Task: estimate the PBEsol result for RuBiPb in Fdd2, No. 43.
Answer: K_0 84 GPa

Q: What does PET-OMAD-S (machine-learned potential) give for Cd4Pt4Si3Ge in Pm (remark: doubtful: it relaxed to a cell whose proportions differ from the given one's by over 8%)?
A: The K_0 is 132 GPa.

Q: What does PBEsol give for BaSnRhGe2 in Fmm2, No. 42?
A: The K_0 is 83 GPa.

Q: What does PBEsol give for ordered In0.6Al0.4P in C2, No. 5?
A: The K_0 is 75 GPa.

Q: What does r²SCAN give for V6TeSe in Pm-3?
A: The K_0 is 189 GPa.

Task: estimate the PET-OMAD-S (machine-learned potential) result for Zr6N6Te2S in P-31m, No. 162.
Answer: K_0 144 GPa

Q: What does r²SCAN give for ordered RbAgCd0.5Hg0.5Se2 in C222, No. 21?
A: The K_0 is 27 GPa.

Q: What does MACE-MPA-0 (machine-learned potential) give for TaNb2Mo2Si10 in Fmmm, No. 69?
A: The K_0 is 221 GPa.